Calculated properties

According to HSE06, Na3NbO8 (#121) has a density of 3.156 g/cm³, a mean distance to the nearest neighbour of 1.733 Å, a lattice constant a of 6.156 Å, a lattice constant c of 8.050 Å and a mean distance from the Na site to its first shell of neighbours of 2.739 Å.

According to GGA-PBEsol, CsIrS2 (R3m) (remark: without LO-TO splitting) has a highest zone-center phonon of 340 cm⁻¹.